Relaxed structures from a DFT study of the aqueous cleavage of the Y-O bond of YF2(H2O)-OY(OH)2(H2O) (a cluster model of Y2O3) by F⁻; 3 further explicit waters

They can include metastable forms and fragments. Learned potentials proposed many of the starting structures.

The products' complex (3 F, 12 H, 8 O and 2 Y atoms, charge -1, singlet), relaxed in B3LYP-D4 in a continuum of water:
25
pbc="F F F"
O -3.831 -1.358 -1.224
Y -1.906 -0.713 -0.548
O -0.779 -2.352 0.397
O -1.418 1.518 -1.295
O -0.153 -0.904 -2.17
Y 2.289 0.947 0.576
O -2.13 0.369 1.368
F 2.778 3.03 0.542
F 3.139 0.706 2.549
F 4.048 0.236 -0.415
O 1.599 -1.368 0.677
O 1.131 1.185 -1.41
O 0.222 1.365 1.732
H -4.287 -2.202 -1.115
H -1.09 -2.715 1.238
H -0.398 1.564 -1.338
H 1.576 1.682 -2.111
H -2.396 -0.136 2.149
H 0.304 1.6 2.668
H -1.703 2.216 -0.686
H 2.205 -2.007 0.273
H 0.362 -1.722 -2.108
H 0.663 -1.772 0.587
H 0.489 -0.136 -1.955
H -0.717 0.966 1.619
